Calculated properties

According to rev-vdW-DF2//r²SCAN+rVV10, the reaction C2H5* + H* → C2H6(g) (recombinative desorption) at an adatom and the nearest rest atom (N-C2H5 and In-H) on otherwise H-covered InN(0001)-2×2 with N adatoms (1.30 nm² cell) (remark: r2SCAN+rVV10 missed its lab check on barriers) has an activation barrier of 3.62 eV and a reverse barrier (from the adsorbed products) of 2.29 eV.
At the r²SCAN on r²SCAN+rVV10 geometries level, the reaction B-C + HBr → B-Br + H-C of one molecule with one B-C bond in amorphous SiBCN with 8% H (modelled as Si28B24N54C8H10) (at one 1.65 Å bond picked as typical, with the attacked B bonded to 2 N and 1 C, and the leaving C to 3 B and 1 Si at angles of 103°, 113° and 117° to the bond) (remark: the same calculation in r2SCAN+rVV10 missed its lab check on reaction energies; the glass is a bond-switching model; this glass's gap and easiest reactions may be those of defects; the molecule splits at another bond first) shows a reaction energy (from the free gas and the empty glass, negative if favourable) of -0.50 eV.
At the DFT (r2SCAN) level, an O atom (bonded to 3 Ga at 1.85 to 1.92 Å) in amorphous In-Ga oxide (In:Ga = 1:2) (defect-free, quenched sample 4) (remark: such values missed their lab check; a learned potential made the glass) shows a quadrupole coupling C_Q of ¹⁷O of 6.55 MHz and a field-gradient asymmetry η of 0.16.
At the DD-PBE0 on HSE06 geometries level, the vacancy–fluorine complex (V_Si–F_O) in zircon (ZrSiO4) (charge 0, spin 1/2, about Cs symmetry, nucleus: O with 1 O at 1.31 Å and 2 Zr at 2.17 to 2.84 Å, with the most spin, mean of 2 alike) shows an isotropic ¹⁷O hyperfine coupling a of -43.4 MHz, an axial ¹⁷O hyperfine coupling b (A∥ = a + 2b) of -87.1 MHz, a quadrupole coupling eQVzz/h of ¹⁷O of -13.7 MHz and a net spin on the atom (in its Voronoi cell) of 0.500 electrons.